First-principles data

## K₂Na₂PoTe (No. 99), (1+1) SL
mBJ+SOC results
remark: doubtful
hole mass (harmonic mean over directions): 0.843 m_e

## InBiV₂O₈ (No. 82), (1+1) SL
LDA+U results
hole mass (harmonic mean over directions): 3.011 m_e
median energy of the optical transitions: 5.456 eV

## K6OSeS (P-3m1), 2 + 2 superlattice
r²SCAN results
remark: doubtful
hole mass (harmonic mean over directions): 2.252 m_e

## La2AgAuO4 (P-1), 1 + 1 superlattice
SG4 results
remark: doubtful
hole mass (harmonic mean over directions): 0.783 m_e

## RbBaP (No. 216)
vdW-DF-cx results
hole mass (harmonic mean over directions): 1.157 m_e

## Mg₂Hg₄S₄TeSe (No. 8)
GGA-PBEsol results
remark: doubtful: the gap is so narrow that the bands may be inverted
hole mass (harmonic mean over directions): 0.113 m_e

## Y₂CuAgO₄ (No. 164), (2+2) SL
GGA-PBEsol results
remark: doubtful
hole mass (harmonic mean over directions): 7.013 m_e

## Li₂MnBr₂Cl₂ (No. 65), (1+1) SL
GGA-PBEsol results
remark: doubtful
hole mass (harmonic mean over directions): 1.691 m_e

## Cu₂InAlS₂TeSe (No. 1), (1+1) SL
optB88-vdW results
hole mass (harmonic mean over directions): 0.318 m_e

## Rb₂Al₂AsP (No. 13), (2+2) SL
HSE results
hole mass (harmonic mean over directions): 0.452 m_e

## Al2Si2SbP (Pm), 1 + 1 superlattice
r²SCAN results
hole mass (harmonic mean over directions): 0.271 m_e

## ZnSnAsP (No. 24), (1+1) SL
HSE results
hole mass (harmonic mean over directions): 0.152 m_e

## LiLuPdSi (F-43m)
DFT-LDA results
hole mass (harmonic mean over directions): 0.255 m_e

## LiCa₂CuO₄ (No. 123)
BEEF-vdW results
hole mass (harmonic mean over directions): 0.970 m_e

## BiSbTe2Se2 (C2/m), 2 + 2 superlattice
WC results
remark: doubtful: the gap is so narrow that the bands may be inverted
hole mass (harmonic mean over directions): 0.132 m_e

## MgCdZnHgSe₄ (No. 6), (2+2) SL
HSE results
remark: doubtful
hole mass (harmonic mean over directions): 0.336 m_e

## Cs₂Au₂TeSe (No. 12), (2+2) SL
r²SCAN results
hole mass (harmonic mean over directions): 0.752 m_e

## SnPbO₂ (No. 6), (1+1) SL
r2SCAN+rVV10 results
hole mass (harmonic mean over directions): 1.085 m_e

## KRbCu₂C₄ (No. 123), (2+2) SL
HSE results
hole mass (harmonic mean over directions): 1.045 m_e

## InAl₂GaP₂Sb₂ (No. 1)
r²SCAN results
hole mass (harmonic mean over directions): 0.211 m_e

## K₂InGaS₄ (No. 5), (1+1) SL
GGA-PBEsol results
hole mass (harmonic mean over directions): 0.850 m_e

## KTiO3 (C2/m)
rMS-RPBEl results
remark: doubtful
hole mass (harmonic mean over directions): 3.308 m_e

## Ag₂InGaO₄ (No. 13), (2+2) SL
r2SCAN+D4 results
remark: doubtful
hole mass (harmonic mean over directions): 0.779 m_e

## MgAlGaSe₄ (No. 3), (2+2) SL
TM results
remark: doubtful
hole mass (harmonic mean over directions): 1.078 m_e